Simulation summary

* hydroxylated anatase TiO2(001) surface (4.7 terminal OH/nm²), N atom (in C7H20NSi, which has no bond to the surface; bonded to H, 2 C and Si; donating an H bond to O) of reacted SiMe3(NEt2) (turned into C7H20NSi (with H from the slab, with no bond to the surface)), surface coverage 0.78 nm⁻²: r²SCAN ΔSCF on r²SCAN+rVV10 geometries (remark: its lab check passed, but had no case like this; the real surface's full reconstruction is left out; other products may be lower) N 1s core-level binding energy (CLBE, from the surface's pre-adsorption vacuum level, aligned to one measured peak) 406.39 eV
* gallium arsenide in #216, Ga-site Zn at a perfect (undissociated) screw dislocation, Burgers vector 1/2⟨110⟩, line along ⟨110⟩, core structure: glide set, reconstructed with a double period, one defect per 16.0 Å of line: HSE06 on r²SCAN geometries (remark: not checked against measurements) most stable charge state at the dislocation core with the Fermi level at mid-gap -1 e, lowest-formation-energy charge state in the bulk crystal, EF at midgap -1 e, Fermi level above the bulk VBM at which the defect at the core changes between charge states +1 and -1 0.53 eV
* neutral hydrolysis of the Ti–N bond of Ti(OH)3-NHTi(OH)3 (a model cluster for the oxidized titanium nitride surface) in water, neat H₂O, hydrolytic route, 3 added explicit H₂O: LC-ωPBE-D3(BJ)/SMD//B3LYP-D4 (remark: this method missed its lab check; the change with temperature is unreliable; the metal has fewer neighbors than in many solids, so may react far more easily than its film; the metal may hold too few waters; ωB97M-V's barriers on metals are below measured ones; forms with a further bridge, which can be much lower, were left out) log10(k_Eyring/s⁻¹) per bond at 160 °C in pure water 9.6
* amorphous In-Ga oxide (In:Ga = 3:1), O atom (bonded to 2 In and 1 Ga at 1.89 to 2.20 Å), defect-free, quenched sample 8: r²SCAN with semicore states (remark: such values missed their lab check; a learned potential made the glass) ¹⁷O QCC (C_Q) 4.87 MHz
* bare AlAs(001)-c(4×4)β, reaction HCl(g) → Cl* + H* (dissociative adsorption) at the two atoms of one dimer (bare As and bare As), the block's centre dimer, cell area 1.28 nm²: r²SCAN+rVV10 (remark: not checked against measurements) initial-state adsorption energy ΔE_ads (negative if energetically favourable) -0.20 eV, product energy relative to the isolated reactants 0.51 eV
* anatase-phase TiO2 in which 3 P and 1 Li replace Ti atoms in a cell of 16 formula units, stress-free P1 structure, lowest-energy arrangement identified, parent anatase axes, a ≤ b: DFT (PBEsol) (remark: not checked against measurements; includes local shifts around the defects) average polar displacement of Ti along a 0.024 angstrom, b component of the average Ti polar displacement 0.009 angstrom, average Ti polar off-centering along c 0.046 angstrom, formal-charge ionic polarization 9.2 μC/cm2
* amorphous HfO2 with 6.7 F per nm², surface Hf atom (bonded to 7 O, and to Cl of the adsorbate; 3.8 Å below the adsorbate-free surface's top heavy atom) beside intact adsorbed BCl3, coverage 0.84 per nm²: PBEsol ΔSCF on r²SCAN+rVV10 geometries (remark: its lab check passed, but had no case like this; one small patch, and a learned potential made the glass; the surface is metastable, as it has a lower form; its calibration, in a metal, may not carry over; less sure for a transition metal in a compound) Hf 4f7/2 core-level binding energy (CLBE, from the surface's pre-adsorption vacuum level, aligned to one measured peak) 22.18 eV
* bare CoSi2(111), ending in a Si-Co-Si trilayer, I atom (bonded to Co and Si of the surface) of reacted HfI4 (split into HfI3 (on Co and Si) and I (on Co and Si)), coverage 0.91 per nm²: RPBE ΔSCF on r²SCAN+rVV10 geometries (remark: its lab check passed, but had no case like this; other products may be lower) EB(I 3d5/2) (EF = 0, calibrated to one experimental line) 619.35 eV
* reaction CuI + HN(CH3)2 → Cu(N(CH3)2) + HI in the gas phase: ωB97X-D3(BJ) r(Cu–N) for the bond formed in the first product 1.83 angstrom, Cu-N Mayer BO (bond formed, product 1) 0.94, net atomic charge of Cu in the first product by Hirshfeld partitioning 0.36 e, new H–I bond length in the second product 1.61 angstrom, H–I Mayer bond order in the second product (new bond) 0.99
* α-cristobalite SiO2(101) with single silanols (one OH per surface Si) at 4.9 per nm², reaction O-Fe(iPr-amd)* + NH3 → O-Fe(NH2)* + HiPr-amd (co-reactant's ligand exchange; following O-H* + Fe(iPr-amd)2 → O-Fe(iPr-amd)* + HiPr-amd; the grafted Fe is bonded to one O and one OH of the surface; iPr-amd = N,N'-diisopropylacetamidinato), 1.63 nm² supercell: r²SCAN+rVV10 (remark: this method missed its lab check on barriers) ΔE‡ (from the adsorbed state) 0.83 eV, TS energy vs. separated reactants -0.11 eV, backward barrier from the adsorbed products 0.22 eV, effective energy barrier including the desorption step (largest climb from any state to any later state) 2.01 eV
* amorphous 10:1:1 indium-gallium-zinc oxide, Zn atom (neighbours O at 1.93, 1.97, 2.01 and 2.02 Å; nearest metal In at 3.07 Å; 2.23 Å from the defect) at an O vacancy (charge +2; the missing O was bonded to 2 In and 1 Zn; nearest metals Zn at 2.2 Å, In at 2.3 Å, In at 2.9 Å, Ga at 3.0 Å and In at 3.6 Å): LAK on r²SCAN geometries (remark: such values missed their lab check; a learned potential made the glass) ⁶⁷Zn quadrupolar coupling constant C_Q 27.7 MHz, η (EFG) 0.23
* amorphous 1:3:2 indium-gallium-zinc oxide, O atom (bonded to 2 Ga and 1 Zn; 2.97 Å from the defect) at interstitial H (charge -1; as H on metal; nearest metals Zn at 1.8 Å, In at 2.0 Å, Zn at 2.0 Å, Ga at 3.1 Å and Zn at 3.6 Å): LAK on r²SCAN geometries (remark: such values missed their lab check; a learned potential made the glass; usually not the lowest form at this charge; includes a lasting rearrangement of the glass) ¹⁷O QCC (C_Q) 5.37 MHz
* gaseous ZrCl3(hfac), name: trichloro(hexafluoroacetylacetonato)zirconium: G0W0@ωB97X-D3(BJ)//ωB97X-D3(BJ) (remark: not checked against measurements) binding energy of occupied level 7 counted down from the HOMO, degenerate levels counted once 13.0 eV, binding energy of occupied level 8 counted down from the HOMO, degenerate levels counted once 13.0 eV, binding energy of occupied level 9 counted down from the HOMO, degenerate levels counted once 13.4 eV, binding energy of occupied level 10 counted down from the HOMO, degenerate levels counted once 13.6 eV, binding energy of occupied level 11 counted down from the HOMO, degenerate levels counted once 15.5 eV, binding energy of occupied level 12 counted down from the HOMO, degenerate levels counted once 15.8 eV
* gas-phase dissociative ionization e⁻ + SbMe2(NEt2) → SbMe(NEt2)⁺ + CH3 + 2 e⁻: ωB97M-V//ωB97X-D3(BJ) (remark: not checked against measurements) reaction threshold energy from thermochemistry at 0 K 8.72 eV
* single Ag atom adsorbed at the B step edge (triangular microfacet) of Au(111): DFT (PBEsol) (remark: the same calculation in r2SCAN+rVV10 missed its lab check on barriers) activation energy for adatom hopping on the upper terrace 0.084 eV, energy barrier for hops parallel to the step, at its lower edge 0.302 eV, activation energy for hopping down over the step edge, starting at the upper edge 0.325 eV, step-edge (Ehrlich–Schwoebel) barrier for interlayer hopping, descent saddle minus terrace saddle 0.171 eV, step-descent barrier by exchange, from the upper step edge 0.398 eV, ESB for descent by exchange (descent transition state relative to terrace transition state) 0.244 eV
* baddeleyite (zirconia), Os_Zr center, charge +3, spin 1/2, about C1 symmetry, nucleus: Os with 7 O at 1.82 to 2.20 Å, part of the defect and with the most spin: PBEsol on HSE06 geometries (remark: transition-metal guests' couplings missed their lab check; the orbital term is left out, and may be large; the isotropic part lacks core polarization) b(¹⁸⁹Os) (with A∥ = a + 2b) 72.6 MHz
* HZO in #7, Ti_Hf-N_O complex, polar orthorhombic phase, Hf and Zr in alternate (001) planes, charge -1, on the O site with 2 Hf at 2.12 to 2.24 Å and 2 Zr at 2.15 to 2.26 Å, atom: Ti with 1 N at 1.90 Å and 6 O at 1.95 to 2.36 Å, part of the defect: HSE06 ΔSCF on r²SCAN geometries (remark: such values missed their lab check, which had only other elements) Ti 2p core-level shift with respect to Ti_Hf in the 0 charge state -0.97 eV
* single B atom on free-standing monolayer 1H-WSe2 with two Se vacancies, one per face, as close together as possible: RPBE-D3(0) on r²SCAN+rVV10 geometries (remark: r2SCAN+rVV10 missed the one such barrier measured; bonds of the sheet break open; partly strain, at r2SCAN+rVV10's lattice constant) energy at the permeation saddle point (free-atom limit taken as zero) -4.80 eV, transition-state energy for passing through, relative to an adatom on the pristine sheet -2.71 eV
* hydroxylated (0001) surface of wurtzite ZnO with 5.6 bridging OH groups per nm², Cl atom (bonded to Hf, and to Zn of the surface; one of 3 alike) of intact adsorbed HfCl4, surface coverage 0.92 nm⁻²: r²SCAN+rVV10 (remark: the slab has an unscreened polarization field; a bond of the surface opens) Cl-Hf bond distance 2.54 angstrom, distance from adsorbate Cl to the bonded surface Zn atom 2.41 angstrom, height h above the top non-H atom of the adsorbate-free slab 1.0 angstrom
* amorphous In-Zn-O with In:Zn = 2:1, O atom (bonded to 2 In and 2 Zn at 1.88 to 2.24 Å), non-defective cell, melt-quench realization 7: LAK on r²SCAN geometries (remark: such values missed their lab check; a learned potential made the glass) ¹⁷O QCC (C_Q) -1.24 MHz
* reaction Ru(CH2CHCH2)2(cod)* + O* → Ru(CH2CHCH2)(CH2CCH2)(cod)* + OH* on Ru(0001) precovered with 7.5 O per nm², 1.59 nm² cell, cod: 1,5-cyclooctadiene: r²SCAN+rVV10//rev-vdW-DF2 (remark: the same calculation in rev-vdW-DF2 missed its lab check on clean surfaces' barriers; the clean surface's cell may differ in width) TS energy shift, covered minus clean surface, gas-referenced 1.06 eV
* HfSiO4 in I41/amd, vanadium (V, which isn't a vacancy) on Hf's site, charge -1, spin 1, about Cs symmetry, nucleus: O with 1 Si at 1.62 Å, 1 V at 2.01 Å and 1 Hf at 2.20 Å, 2.01 Å from the atom with the most spin: r²SCAN on HSE06 geometries electric quadrupole interaction constant eQV_zz/h of O-17 2.91 MHz, atomic spin population (Voronoi partitioning) 0.031 electrons
* amorphous InGaZnO4 with 6.9 OH per nm², band of the Al-O stretch of O bonded to Al, Ga and In (mixed with the In-O stretch of O bonded to Al, Ga and In; the lower in wavenumber of 2 such; one mode per cell) at the reacting site after the step O-H* + O-AlMe2* → (O)2AlMe* + CH4 (earlier: AlMe3 monomer binds at O-H and loses Me as CH4), 1.2 nm² cell: DFT (PBEsol) (remark: one small patch, and a learned potential made the glass; another conformer than in r2SCAN+rVV10; the product may have lower forms) mean bond distance of the stretching bonds 1.844 angstrom
* MoO2Cl2(ads) → MoO2Cl(ads) + Cl(ads) on tetragonal MoSi2(112) (Si termination, Cl precoverage 4.8 nm⁻²), supercell area of 1.24 nm²: RPBE//rev-vdW-DF2 (remark: the surface itself rearranges; the layer rearranges into a higher form than its reference, and a lower one may exist; no saddle, as the path falls straight to the products; the reactant is unbound in this method, so this means little; the top lies below the separated reactants or products) energy of the highest point on the proposed path relative to the adsorbed reactant -0.08 eV
* vitreous GeS2, one HF molecule, at one cell's lowest site, centred 3.04 Å from the nearest atom of the undisturbed glass, closest contacts H to S 2.14 Å and H to Ge 3.05 Å, at rest: r²SCAN+rVV10 (remark: a learned potential made the glass) molecular Bader charge -0.08 e, internuclear distance of the molecule's bond 0.954 angstrom, maximum displacement d_max of any glass atom 0.06 angstrom, energy cost of deforming the glass 0.02 eV
* thermal ALD of WSi2 on Si-terminated tetragonal WSi2(112) from W((CH3)3CN)2(N(CH3)2)2, then SiHCl3, then H2, doses: 10 Pa for 2 s then 100 Pa for 10 s then 100 Pa for 10 s, with 5 s purges: a mean-field microkinetic model on optB88-vdW//rev-vdW-DF2 (worse than guessing on published processes) (remark: this model missed its lab check; growth from the precursor alone may be false; the model has no sink for the precursor's carbon, so any that stays limits growth; some by-products' volatility is assumed; saturation is unsure, as dense layers rebuild the surface; no growth of WSi2, with solid Si3N4 favoured; that may be false, as this functional puts deposition too far uphill) net Si GPC at 400 °C -0.030 atoms/nm², net W GPC at 400 °C 0.00 atoms/nm²
* gaseous PMe2(NEt2), name: (diethylamino)dimethylphosphine: G0W0@ωB97X-D3(BJ)//ωB97X-D3(BJ) binding energy of occupied level 7 counted down from the HOMO, degenerate levels counted once 13.3 eV, binding energy of occupied level 8 counted down from the HOMO, degenerate levels counted once 13.8 eV, binding energy of occupied level 9 counted down from the HOMO, degenerate levels counted once 14.2 eV, binding energy of occupied level 10 counted down from the HOMO, degenerate levels counted once 14.6 eV, binding energy of occupied level 11 counted down from the HOMO, degenerate levels counted once 15.0 eV, binding energy of occupied level 12 counted down from the HOMO, degenerate levels counted once 16.1 eV
* cubic indium phosphide in #216, V_P-Si_In complex, charge 0, atom: In with 3 P at 2.61 to 2.68 Å and 1 In at 3.04 Å, 2.0 Å from the defect: PBEsol ΔSCF on r²SCAN geometries (remark: such values missed their lab check, which had only other elements; one k-point can split like atoms by about 0.3 eV) ΔEB(In 3d) relative to the perfect crystal -0.17 eV
* oxidation of SiH2(SiH3)-H at its Si-H bond by H2O2 with F⁻ ions in aqueous solution (cluster model of Si), 3 more explicit waters, c(etchant) = 1 mol/L, etchant preassembled, oxidation in multiple steps: r²SCAN-D4/SMD//B3LYP-D4 (remark: this method missed its lab check) free energy of activation ΔG_act (25 °C, max. rise from reactants or any prior minimum) 81.3 kJ mol⁻¹, log10 of the per-bond transition state theory rate in s⁻¹ at 25 °C with 1 M preformed etchant complex -1.4
* dissociation of adsorbed Si2H6 into 2 adsorbed SiH3 on the Si-terminated TaSi2(10-12) surface precovered with 11.8 Si per nm², supercell area of 1.53 nm²: harmonic transition-state theory on rev-vdW-DF2 (remark: this method missed its lab check on clean surfaces' barriers) log10 of the forward rate constant in s⁻¹ at 200 °C 1.8, log10 of the forward rate constant in s⁻¹ at 300 °C 3.5, log10 of the forward rate constant in s⁻¹ at 400 °C 4.8, log10 kb (s⁻¹ per site, unit coverages) at 300 °C -7.9, log10 γ at 300 °C, γ = reaction probability per gas-surface collision -7.9
* bare Ir(111), F atom (bonded to Ir of the surface) of the adsorbed product of the step WF6 → WF5* + F*, coverage 0.98 per nm²: r²SCAN on r²SCAN+rVV10 geometries (remark: the product may have lower forms) atoms-in-molecules (AIM) charge on F in the ground state -0.56 e, Bader charge on F in the core-hole state, including the charge of the hole 0.01 e, Bader electrons gained by the adsorbate upon core-hole creation (overestimates the charge transfer) 0.50
* amorphous 2:1:3 indium-gallium-zinc oxide, O atom (bonded to 2 In and 2 Zn; to 2 In and 1 Zn without the defect; 2.78 Å from the defect) at interstitial H (charge -1; as a hydroxyl; nearest metals Zn at 2.2 Å, In at 2.4 Å, In at 2.6 Å, Zn at 2.7 Å and Zn at 2.8 Å): HSE06 on r²SCAN geometries (remark: such values missed their lab check; a learned potential made the glass; it may ionize in a larger cell; metals trap two of the electrons, and in HSE06 such forms are almost never as stable as charge +1) ¹⁷O QCC (C_Q) 3.38 MHz